{"compound": "Co4 Si3 Zn1", "space_group": "No. 146", "method": "DFT-r2SCAN", "volume [Å3/atom]": 11.0}